DFT results

DFT (LDA) gives BiSb (R3m, rhombohedral) (+1.5% uniaxial strain along [0001]) a mean transverse strain of -0.368 %.
DFT-r2SCAN gives AuInGa4Se8 (F-43m) a density of states within about 0.4 eV of the Fermi level of 0.040 states/eV per atom.
PET-MAD-S 1.6 (machine-learned potential) predicts that GeS (P63mc, hexagonal) has an energy relative to the rocksalt structure of 123.5 meV/atom.
DFT-PBEsol gives NiCoIn (P63/mmc) a net magnetic moment of 0.32 μB per atom.